crystal; space group; system; functional; calculated energy gap [eV]; experiment
Hg2Al7InSb8Te2; #6; -; N12; 0.71; -
HfNbPd; P4/nmm; (100) surface, 6.8 Å film; DFT (LDA); 0.00; -
Ti4NbGa3(101); #140; 11.2 Å slab; DFT-HSE06; 0.00; -
Mg3BN3; P63/m; (0001) surface, 8.9 Å film; WC; 2.00; -
iridium monoboride(100); #129; 17.1 Å slab; DFT-HSE06; 0.00; -
barium stannate(11-20); #148; 11.4 Å slab; AM05; 2.63; bulk BaSnO3 (Pm-3m): band gap = 3.0 eV
La3Pd3Ge; -; slab model of the (010) surface, thickness ≈ 9 Å, indices referred to the ordered cell; DFT-HSE06; 0.00; -
Ti6Bi2P; -; slab model of the (10-10) surface, thickness ≈ 12 Å, indices referred to the ordered cell; DFT-HSE06; 0.00; -